Calculations on ZnSe (F-43m) with N on 1.56% of the Se sites (3.4×10²⁰ cm⁻³) (periodic array of neutral dopants, at the undoped r2SCAN lattice, no spin-orbit coupling) with DFT (r2SCAN) (remark: not checked against measurements) yield a doping-induced valence band edge shift (aligned at the host cores) of 0.015 eV, a retained spectral weight at the valence band maximum (VBM) of 97 %, a nitrogen character of the valence band edge of 1.9 %, a host-core-aligned shift of the conduction band minimum (CBM) with doping of -0.060 eV, a Bloch character retained by the conduction band edge of 97 % and a N character of the CBM of 1.5 %.

Calculations on hexagonal GaN (P63mc) with Hf substituting for 6.25% of the Ga atoms (2.7×10²¹ cm⁻³) (non-SOC calculation, ordered array of neutral impurities, host at its undoped r2SCAN lattice constants) with LAK on r2SCAN geometries (remark: not checked against measurements) yield a doping-induced valence band edge shift (aligned at the host cores) of -0.119 eV, a retained spectral weight at the valence band maximum (VBM) of 82 %, a hafnium character of the valence band edge of 0.5 %, a host-core-aligned shift of the conduction band minimum (CBM) with doping of -0.074 eV, a Bloch character retained by the conduction band edge of 97 % and a Hf character of the CBM of 1.3 %.

With TASK on r2SCAN geometries, we obtain for Sb-site-doped InSb (F-43m) with 4.5×10²⁰ S atoms per cm³ (3.12% of that sublattice) (periodically arranged neutral impurities, cell dimensions from r2SCAN+rVV10 for the undoped crystal, no spin-orbit interaction) (remark: not checked against measurements) a doping-induced valence band edge shift (aligned at the host cores) of -0.078 eV, a retained spectral weight at the valence band maximum (VBM) of 95 %, a sulfur character of the valence band edge of 0.9 %, a host-core-aligned shift of the conduction band minimum (CBM) with doping of -0.216 eV, a Bloch character retained by the conduction band edge of 88 % and a S character of the CBM of 2.3 %.

Calculations on InAlP2 (P-4m2) with a substitutional Zn concentration of 6.8×10²⁰/cm³ (6.25% of In lattice sites) (non-SOC calculation, ordered alloy host at its undoped r2SCAN lattice constants, periodic neutral impurity array) with LAK on r2SCAN geometries (remark: not checked against measurements) yield a doping-induced valence band edge shift (aligned at the host cores) of 0.079 eV, a retained spectral weight at the valence band maximum (VBM) of 97 %, a zinc character of the valence band edge of 2.6 %, a host-core-aligned shift of the conduction band minimum (CBM) with doping of 0.066 eV, a Bloch character retained by the conduction band edge of 100 % and a Zn character of the CBM of 1.1 %.

Calculations on As-site-doped AlAs (F-43m) with 3.4×10²⁰ C atoms per cm³ (1.56% of that sublattice) (non-SOC calculation, ordered array of neutral impurities, host at its undoped r2SCAN lattice constants) with TASK on r2SCAN geometries (remark: not checked against measurements) yield a doping-induced valence band edge shift (aligned at the host cores) of 0.038 eV, a retained spectral weight at the valence band maximum (VBM) of 99 %, a carbon character of the valence band edge of 1.0 %, a host-core-aligned shift of the conduction band minimum (CBM) with doping of 0.019 eV, a Bloch character retained by the conduction band edge of 99 % and a C character of the CBM of 0.4 %.

With TASK on r2SCAN geometries, we obtain for F-43m AlSb with [Sn_Al] = 1.1×10²¹ cm⁻³ (6.25% of Al sites) (periodically arranged neutral impurities, cell dimensions from r2SCAN+rVV10 for the undoped crystal, no spin-orbit interaction) (remark: not checked against measurements) a doping-induced valence band edge shift (aligned at the host cores) of -0.032 eV, a retained spectral weight at the valence band maximum (VBM) of 98 %, a tin character of the valence band edge of 1.8 % and a valence band edge spin splitting (minority minus majority) of 0.026 eV.

Calculations on anatase TiO2 (I41/amd) with F on 1.56% of the O sites (9.1×10²⁰ cm⁻³) (periodic array of neutral dopants, at the undoped r2SCAN lattice, no spin-orbit coupling) with DFT (r2SCAN) (remark: not checked against measurements) yield a doping-induced valence band edge shift (aligned at the host cores) of -0.046 eV, a retained spectral weight at the valence band maximum (VBM) of 97 %, a fluorine character of the valence band edge of 0.1 %, a host-core-aligned shift of the conduction band minimum (CBM) with doping of 0.029 eV, a Bloch character retained by the conduction band edge of 99 % and a F character of the CBM of 0.0 %.

Calculations on wurtzite CdSe (P63mc) with I on 1.39% of the Se sites (2.4×10²⁰ cm⁻³) (periodic array of neutral dopants, at the undoped r2SCAN+rVV10 lattice, no spin-orbit coupling) with DFT (r2SCAN) (remark: not checked against measurements) yield a doping-induced valence band edge shift (aligned at the host cores) of -0.018 eV, a retained spectral weight at the valence band maximum (VBM) of 99 %, an iodine character of the valence band edge of 0.2 %, a host-core-aligned shift of the conduction band minimum (CBM) with doping of -0.013 eV, a Bloch character retained by the conduction band edge of 100 % and an I character of the CBM of 0.4 %.

With DFT (r2SCAN), we obtain for Zn2SnO4 (P4122) with Hf on 3.12% of the Zn sites (7.7×10²⁰ cm⁻³) (periodic array of neutral dopants, site beside 6 O, at the undoped r2SCAN lattice, no spin-orbit coupling) (remark: not checked against measurements) a doping-induced valence band edge shift (aligned at the host cores) of -0.015 eV, a retained spectral weight at the valence band maximum (VBM) of 86 %, a hafnium character of the valence band edge of 0.0 %, a host-core-aligned shift of the conduction band minimum (CBM) with doping of -0.057 eV, a Bloch character retained by the conduction band edge of 99 % and a Hf character of the CBM of 0.7 %.

With TASK on r2SCAN geometries, we obtain for Zn-site-doped ZnTe (F-43m) with 2.8×10²⁰ Na atoms per cm³ (1.56% of that sublattice) (periodically arranged neutral impurities, cell dimensions from r2SCAN+rVV10 for the undoped crystal, no spin-orbit interaction) (remark: not checked against measurements) a doping-induced valence band edge shift (aligned at the host cores) of 0.047 eV, a retained spectral weight at the valence band maximum (VBM) of 93 %, a sodium character of the valence band edge of 0.1 %, a host-core-aligned shift of the conduction band minimum (CBM) with doping of 0.028 eV, a Bloch character retained by the conduction band edge of 95 % and a Na character of the CBM of 0.0 %.

Calculations on 2H-WSe2 (P63/mmc) with S on 2.08% of the Se sites (6.7×10²⁰ cm⁻³) (bulk layered crystal, periodic array of neutral dopants, at the undoped r2SCAN+rVV10 lattice, no spin-orbit coupling) with TASK on r2SCAN+rVV10 geometries (remark: not checked against measurements) yield a doping-induced valence band edge shift (aligned at the host cores) of 0.007 eV, a retained spectral weight at the valence band maximum (VBM) of 100 %, a sulfur character of the valence band edge of 0.7 %, a host-core-aligned shift of the conduction band minimum (CBM) with doping of 0.007 eV, a Bloch character retained by the conduction band edge of 99 % and a S character of the CBM of 0.4 %.

With HSE06 on r2SCAN geometries, we obtain for F-43m InP with [Sc_In] = 1.2×10²¹ cm⁻³ (6.25% of In sites) (periodically arranged neutral impurities, cell dimensions from r2SCAN+rVV10 for the undoped crystal, no spin-orbit interaction) (remark: not checked against measurements) a doping-induced valence band edge shift (aligned at the host cores) of -0.141 eV, a retained spectral weight at the valence band maximum (VBM) of 91 %, a scandium character of the valence band edge of 4.5 %, a host-core-aligned shift of the conduction band minimum (CBM) with doping of 0.149 eV, a Bloch character retained by the conduction band edge of 95 % and a Sc character of the CBM of 0.7 %.

With LAK on r2SCAN geometries, we obtain for Te-site-doped CdTe (F-43m) with 2.3×10²⁰ Cl atoms per cm³ (1.56% of that sublattice) (periodically arranged neutral impurities, cell dimensions from r2SCAN+rVV10 for the undoped crystal, no spin-orbit interaction) (remark: not checked against measurements) a doping-induced valence band edge shift (aligned at the host cores) of -0.026 eV, a retained spectral weight at the valence band maximum (VBM) of 96 %, a chlorine character of the valence band edge of 0.1 %, a host-core-aligned shift of the conduction band minimum (CBM) with doping of -0.095 eV, a Bloch character retained by the conduction band edge of 94 % and a Cl character of the CBM of 1.0 %.

Calculations on InGaZnO4 (space group R3m) doped with 1.4×10²¹ cm⁻³ La on 11.1% of the In sites (ordered uncharged dopants in a crystal with separate gallium and zinc layers, r2SCAN-optimized lattice of the undoped material, spin-orbit effects ignored) with DFT (r2SCAN) (remark: not checked against measurements) yield a doping-induced valence band edge shift (aligned at the host cores) of 0.007 eV, a retained spectral weight at the valence band maximum (VBM) of 97 %, a lanthanum character of the valence band edge of 0.1 %, a host-core-aligned shift of the conduction band minimum (CBM) with doping of 0.166 eV, a Bloch character retained by the conduction band edge of 93 % and a La character of the CBM of 0.4 %.

With TASK on r2SCAN geometries, we obtain for Si3Ge (P-4m2) with a substitutional Ga concentration of 1.9×10²⁰/cm³ (0.521% of Si lattice sites) (ordered-alloy crystal, periodically repeated neutral dopant, C2v site next to 2 Si and 2 Ge, fixed undoped r2SCAN cell, no spin–orbit coupling) (remark: not checked against measurements; another form is close in energy, and other methods may prefer it) a doping-induced valence band edge shift (aligned at the host cores) of 0.050 eV, a retained spectral weight at the valence band maximum (VBM) of 93 %, a gallium character of the valence band edge of 1.8 %, a host-core-aligned shift of the conduction band minimum (CBM) with doping of 0.016 eV, a Bloch character retained by the conduction band edge of 100 % and a Ga character of the CBM of 0.2 %.

With TASK on r2SCAN geometries, we obtain for AlSb (F-43m) with Te on 3.12% of the Sb sites (5.4×10²⁰ cm⁻³) (periodic array of neutral dopants, at the undoped r2SCAN+rVV10 lattice, no spin-orbit coupling) (remark: not checked against measurements) a doping-induced valence band edge shift (aligned at the host cores) of -0.057 eV, a retained spectral weight at the valence band maximum (VBM) of 99 %, a tellurium character of the valence band edge of 1.2 %, a host-core-aligned shift of the conduction band minimum (CBM) with doping of -0.083 eV, a Bloch character retained by the conduction band edge of 92 % and a Te character of the CBM of 4.3 %.

With HSE06 on r2SCAN geometries, we obtain for rutile-phase GeO2 (space group P42/mnm) with 3.12% of the O atoms replaced by Cl (2.2×10²¹ cm⁻³) (non-SOC calculation, ordered array of neutral impurities, host at its undoped r2SCAN lattice constants) (remark: not checked against measurements) a doping-induced valence band edge shift (aligned at the host cores) of -0.010 eV, a retained spectral weight at the valence band maximum (VBM) of 95 %, a chlorine character of the valence band edge of 4.9 %, a host-core-aligned shift of the conduction band minimum (CBM) with doping of -0.230 eV, a Bloch character retained by the conduction band edge of 97 % and a Cl character of the CBM of 1.9 %.

Calculations on ZnO (P63mc) with Mo on 1.39% of the Zn sites (5.9×10²⁰ cm⁻³) (periodic array of neutral dopants, at the undoped r2SCAN lattice, site symmetry 3m, no spin-orbit coupling) with TASK on r2SCAN geometries (remark: not checked against measurements) yield a doping-induced valence band edge shift (aligned at the host cores) of -0.011 eV, a retained spectral weight at the valence band maximum (VBM) of 91 %, a molybdenum character of the valence band edge of 0.1 %, a valence band edge spin splitting (minority minus majority) of 0.002 eV, a host-core-aligned shift of the conduction band minimum (CBM) with doping of -0.062 eV and a Bloch character retained by the conduction band edge of 98 %.

With LAK on r2SCAN geometries, we obtain for B-site-doped BP (F-43m) with 6.7×10²⁰ Si atoms per cm³ (1.56% of that sublattice) (non-SOC calculation, ordered array of neutral impurities, host at its undoped r2SCAN lattice constants) (remark: not checked against measurements) a doping-induced valence band edge shift (aligned at the host cores) of -0.025 eV, a retained spectral weight at the valence band maximum (VBM) of 100 %, a silicon character of the valence band edge of 0.5 %, a host-core-aligned shift of the conduction band minimum (CBM) with doping of -0.076 eV, a Bloch character retained by the conduction band edge of 98 % and a Si character of the CBM of 2.2 %.

With DFT (r2SCAN), we obtain for tin-doped diamond (Fd-3m, 1.56% of C sites substituted, 2.8×10²¹ cm⁻³) (non-SOC calculation, ordered array of neutral impurities, host at its undoped r2SCAN lattice constants) (remark: not checked against measurements) a doping-induced valence band edge shift (aligned at the host cores) of 0.537 eV, a retained spectral weight at the valence band maximum (VBM) of 64 %, a tin character of the valence band edge of 14 %, a host-core-aligned shift of the conduction band minimum (CBM) with doping of -0.031 eV, a Bloch character retained by the conduction band edge of 91 % and a Sn character of the CBM of 4.1 %.

Calculations on heavily tellurium-doped GaAlAs2 (P-4m2) with 6.25% arsenic-site substitution (1.4×10²¹ cm⁻³) (non-SOC calculation, ordered alloy host at its undoped r2SCAN lattice constants, periodic neutral impurity array) with TASK on r2SCAN geometries (remark: not checked against measurements) yield a doping-induced valence band edge shift (aligned at the host cores) of -0.098 eV, a retained spectral weight at the valence band maximum (VBM) of 99 %, a tellurium character of the valence band edge of 5.7 %, a host-core-aligned shift of the conduction band minimum (CBM) with doping of -0.091 eV, a Bloch character retained by the conduction band edge of 99 % and a Te character of the CBM of 3.1 %.

Calculations on diamond (Fd-3m) with Ge on 3.12% of the C sites (5.5×10²¹ cm⁻³) (periodic array of neutral dopants, at the undoped r2SCAN lattice, no spin-orbit coupling) with LAK on r2SCAN geometries (remark: not checked against measurements) yield a doping-induced valence band edge shift (aligned at the host cores) of 0.384 eV, a retained spectral weight at the valence band maximum (VBM) of 84 %, a germanium character of the valence band edge of 9.4 %, a host-core-aligned shift of the conduction band minimum (CBM) with doping of 0.004 eV, a Bloch character retained by the conduction band edge of 92 % and a Ge character of the CBM of 7.4 %.

Calculations on 2H-WSe2 (P63/mmc) with Br on 2.08% of the Se sites (6.7×10²⁰ cm⁻³) (bulk layered crystal, periodic array of neutral dopants, at the undoped r2SCAN+rVV10 lattice, no spin-orbit coupling) with HSE06 on r2SCAN+rVV10 geometries (remark: not checked against measurements; its carriers are neither clearly free nor bound) yield a doping-induced valence band edge shift (aligned at the host cores) of -0.031 eV, a retained spectral weight at the valence band maximum (VBM) of 99 %, a bromine character of the valence band edge of 0.2 %, a host-core-aligned shift of the conduction band minimum (CBM) with doping of -0.083 eV, a Bloch character retained by the conduction band edge of 95 % and a Br character of the CBM of 1.6 %.

Calculations on In2O3 (cubic, Ia-3) with a substitutional Bi content of 4.8×10²⁰/cm³ (1.56% of In lattice sites) (periodically repeated neutral dopants, site with 6 O neighbors and point symmetry -3, r2SCAN lattice constants of the pristine host, no SOC) with LAK on r2SCAN geometries (remark: not checked against measurements; another form is close in energy, and other methods may prefer it) yield a doping-induced valence band edge shift (aligned at the host cores) of -0.013 eV, a retained spectral weight at the valence band maximum (VBM) of 99 % and a bismuth character of the valence band edge of 0.1 %.